r2SCAN+U+rVV10 run on WSe6ICl6 [P-1] finished: other spins edge below the valence band top = 0.06 eV, other spins edge above the conduction band bottom = 0.30 eV
r2SCAN run on NaGdCr2O8 (sodium gadolinium chromium oxide) [I-4m2] finished: other spins edge below the valence band top = 0.01 eV, other spins edge above the conduction band bottom = 0.08 eV
r2SCAN+U run on Np(SeO3)2 [P2_1/c] finished: other spins edge below the valence band top = 0.37 eV, other spins edge above the conduction band bottom = 0.93 eV
r2SCAN+U run on MgMn4O8 (magnesium manganese oxide) [R-3m] finished: other spins edge below the valence band top = 1.58 eV, other spins edge above the conduction band bottom = 0.52 eV
r2SCAN run on Cm(BF4)3 [P63/m] finished: other spins edge below the valence band top = 0.96 eV, other spins edge above the conduction band bottom = 2.86 eV
r2SCAN+U run on CsPuSnI6 [P312] finished: other spins edge below the valence band top = 0.12 eV, other spins edge above the conduction band bottom = 1.71 eV
r2SCAN run on CaEu(CN2)Cl2 [Cm] finished: other spins edge below the valence band top = 3.51 eV, other spins edge above the conduction band bottom = 0.31 eV
r2SCAN+rVV10 run on PbHgNpCl6 [P-31c] finished: other spins edge below the valence band top = 0.05 eV, other spins edge above the conduction band bottom = 0.54 eV
r2SCAN+rVV10 run on K3InNp2S6 (potassium indium neptunium sulfide) [C2/m] finished: other spins edge below the valence band top = 2.14 eV, other spins edge above the conduction band bottom = 0.34 eV
r2SCAN run on Ce3(BO3)S3 [P-1] finished: other spins edge below the valence band top = 1.66 eV, other spins edge above the conduction band bottom = 0.14 eV
r2SCAN+U run on Rb3MnO4 (rubidium manganese oxide) [C2] finished: other spins edge below the valence band top = 1.17 eV, other spins edge above the conduction band bottom = 0.46 eV
r2SCAN run on BaCe2ZnS5 (barium cerium zinc sulfide) [I4/mcm] finished: other spins edge below the valence band top = 1.11 eV, other spins edge above the conduction band bottom = 0.32 eV
r2SCAN run on LaPdCrO6 [P-31c] finished: other spins edge below the valence band top = 0.46 eV, other spins edge above the conduction band bottom = 1.04 eV
r2SCAN+U run on Mn2Ti3Sb(PO4)6 [R3] finished: other spins edge below the valence band top = 0.86 eV, other spins edge above the conduction band bottom = 0.01 eV
r2SCAN+rVV10 run on RbCeP2S6 [P2_1/c] finished: other spins edge below the valence band top = 1.10 eV, other spins edge above the conduction band bottom = 0.80 eV
r2SCAN+U run on MoO2 (molybdenum oxide) [Fm-3m] finished: other spins edge below the valence band top = 0.72 eV, other spins edge above the conduction band bottom = 0.28 eV